DFT results

A Ga atom (bonded to 4 O; 3.09 Å from the defect) at interstitial H (charge -1; as H on metal; nearest metals In at 1.9 Å, In at 2.1 Å, Ga at 3.1 Å, Ga at 3.1 Å and Zn at 3.4 Å) in a-InGaZnO4 at a low density of 5.24 g/cm³ was studied in LAK on r²SCAN geometries (remark: such values missed their lab check; a learned potential made the glass; usually not the lowest form at this charge), where its ⁷¹Ga C_Q equals 15.3 MHz.